{"formula": "V2P2O7", "sg": "No. 14", "xc": "r²SCAN+U", "net magnetic moment μ [μB per atom]": 0.00}
{"formula": "TlAgAlOF5", "sg": "No. 74", "xc": "r²SCAN+rVV10", "net magnetic moment μ [μB per atom]": 0.00}